DFT (r2SCAN) gives Pt5CuSi (P4/mmm, #123) (cell parameters taken from Pt5AgSi) a mean distance to the nearest neighbour of 2.561 Å and a mean distance from the Cu site to its 12 nearest neighbours of 2.813 Å.